With r²SCAN, we obtain for the (0001) surface of Ti3AsSe3 in P63/m (5.3 Å film) an E<sub>surf</sub> of 0.90 J/m². With r²SCAN, we obtain for the (100) PuOF surface in P4/nmm, tetragonal (3.9-Å-thick slab) (remark: doubtful: it includes the strain energy of another functional's geometry) an E<sub>surf</sub> of 0.73 J/m². With HSE06, we obtain for the (100) Y<sub>2</sub>Zn<sub>2</sub>Al surface in P4/mbm, tetragonal (10.4-Å-thick slab) (remark: doubtful: it includes the strain energy of another functional's geometry) an E<sub>surf</sub> of 1.23 J/m². Calculations on the (100) TiAg<sub>4</sub> surface in I4/m, tetragonal (12.8-Å-thick slab) with HSEsol (remark: doubtful: it includes the strain energy of another functional's geometry) yield an E<sub>surf</sub> of 1.78 J/m². Calculations on the (110) AgAsO<sub>3</sub> surface in C2/m, monoclinic (4.1-Å-thick slab) with HSE06 (remark: doubtful: it includes the strain energy of another functional's geometry) yield an E<sub>surf</sub> of 0.21 J/m². Calculations on the (101) La<sub>3</sub>Ta<sub>2</sub>N<sub>6</sub> surface in I4/mmm, tetragonal (7.9-Å-thick slab) with r²SCAN+SOC (remark: doubtful: it includes the strain energy of another functional's geometry) yield an E<sub>surf</sub> of 1.33 J/m². With optB88-vdW, we obtain for the (110) Li<sub>2</sub>O surface in P4<sub>2</sub>/mnm, tetragonal (9.1-Å-thick slab) an E<sub>surf</sub> of 0.88 J/m². With PBEsol, we obtain for the (11-20) AgAlSe<sub>2</sub> surface in P3m1, trigonal (5.6-Å-thick slab) an E<sub>surf</sub> of 0.44 J/m². Calculations on the (100) TiNi<sub>5</sub>Cu<sub>2</sub> surface in I4/mmm, tetragonal (3.6-Å-thick slab) with MACE-MPA-0 (machine-learned potential) yield an E<sub>surf</sub> of 1.98 J/m². With r²SCAN, we obtain for the (010) Mg<sub>2</sub>Zn<sub>3</sub>S<sub>4</sub>Se surface in Cm, monoclinic (5.9-Å-thick slab) an E<sub>surf</sub> of 0.60 J/m². Calculations on the (100) surface of K2CN2 in C2/m (5.4 Å film) with HSE06 yield an E<sub>surf</sub> of 0.23 J/m². With PBEsol+SOC, we obtain for the (001) Ti<sub>2</sub>Ni surface in I4/mmm, tetragonal (14.4-Å-thick slab) (remark: doubtful: it includes the strain energy of another functional's geometry) an E<sub>surf</sub> of 2.63 J/m².